Formula	System	Functional	Remark	Lower principal in-plane strain from the bulk's lattice (positive if tensile) [%]	Higher principal in-plane strain from the bulk's lattice (positive if tensile) [%]	Energy gained by relaxing the in-plane lattice [meV per cation]
c-ZrO<sub>2</sub> (111) slab in vacuum (Fm-3m, 5 cation layers)	in-plane lattice relaxed, with areas as cut, bare, held to its symmetry	r2SCAN+rVV10	not checked against measurements; keeps its phase only while its symmetry is held	-2.25	-2.25	36.0